Simulation summary

formula, system, functional, remark, bond cleavage energy at 0 K [eV]
gas-phase dissociation GaHEt2 → GaEt2 + H, -, B2GP-PLYP-D3(BJ)//ωB97X-D3(BJ), not checked against measurements, 3.32
gas-phase dissociation PH2(NHMe) → PH(NHMe) + H, -, B2GP-PLYP-D3(BJ)//ωB97X-D3(BJ), not checked against measurements, 3.10
reaction P(SH)(g) → P(g) + SH(g), -, B2GP-PLYP-D3(BJ)//ωB97X-D3(BJ), not checked against measurements; a ground state's spin is unsure, 2.66
gas-phase dissociation IrCp(CO)(py) → IrCp(py) + CO, py: pyridine, ωB97M-V//ωB97X-D3(BJ), not checked against measurements; far from the other functionals, 1.01
gas-phase dissociation CuCp(CO) → Cu(CO) + Cp, -, PBE0-D3(BJ)//ωB97X-D3(BJ), not checked against measurements, 3.68
gas-phase dissociation Zr(NH2)2(NMe2)2 → Zr(NH2)(NMe2)2 + NH2, -, r²SCAN-D4//ωB97X-D3(BJ), not checked against measurements, 4.01
the gas-phase dissociation TiOCl → TiO + Cl, -, r²SCAN-D4//ωB97X-D3(BJ), not checked against measurements, 4.56
vapor-phase elimination of atomic Br from SiF2BrI to give SiF2I, -, ωB97M-V//ωB97X-D3(BJ), not checked against measurements, 4.00
loss of NiPr2 from ZnCl(NiPr2) to give ZnCl in the gas phase, -, PBE0-D3(BJ)//ωB97X-D3(BJ), not checked against measurements, 2.88
the gas-phase dissociation SiH3Br → SiH2Br + H, -, B2GP-PLYP-D3(BJ)//ωB97X-D3(BJ), not checked against measurements, 3.77
the gas-phase dissociation Sn(CH2SiMe3)Cl3 → Sn(CH2SiMe3)Cl2 + Cl, -, PBE0-D3(BJ)//ωB97X-D3(BJ), not checked against measurements, 3.70
the gas-phase dissociation ZnCl2(NHMe2) → ZnCl(NHMe2) + Cl, -, r²SCAN-D4//ωB97X-D3(BJ), not checked against measurements, 4.63
the gas-phase dissociation ZnMe(CH2tBu) → Zn(CH2tBu) + CH3, -, ωB97M-V//ωB97X-D3(BJ), not checked against measurements, 3.14
the gas-phase dissociation FeI(CO)2 → FeI(CO) + CO, -, B2GP-PLYP-D3(BJ)//ωB97X-D3(BJ), not checked against measurements, 0.57
loss of CH3 from C2H5Cl to give CH2Cl in the gas phase, parent molecule: chloroethane, PBE0-D3(BJ)//ωB97X-D3(BJ), not checked against measurements, 3.67
vapor-phase elimination of atomic O from SO2F to give SOF, -, CCSD(T)//ωB97X-D3(BJ), not checked against measurements, 3.62
the gas-phase dissociation Nb(NtBu)(NEt2) → Nb(NtBu) + NEt2, -, r²SCAN-D4//ωB97X-D3(BJ), not checked against measurements; a ground state's spin is unsure, 3.16
loss of NH2 from Ga(NH2)2 to give Ga(NH2) in the gas phase, -, B2GP-PLYP-D3(BJ)//ωB97X-D3(BJ), not checked against measurements, 1.64
gas-phase dissociation SrMe → Sr + CH3, -, PBE0-D3(BJ)//ωB97X-D3(BJ), not checked against measurements, 1.52
the gas-phase dissociation AsS2 → AsS + S, -, PBE0-D3(BJ)//ωB97X-D3(BJ), not checked against measurements, 2.76
vapor-phase elimination of atomic F from InH2F to give InH2, -, B2GP-PLYP-D3(BJ)//ωB97X-D3(BJ), not checked against measurements, 5.07
gas-phase dissociation TiCp2Me → TiCpMe + Cp, -, B2GP-PLYP-D3(BJ)//ωB97X-D3(BJ), not checked against measurements, 4.12
the gas-phase dissociation V(OMe) → V + OCH3, -, r²SCAN-D4//ωB97X-D3(BJ), not checked against measurements; a ground state's spin is unsure, 4.36
loss of SH from Te(SH)2 to give Te(SH) in the gas phase, -, r²SCAN-D4//ωB97X-D3(BJ), not checked against measurements, 2.13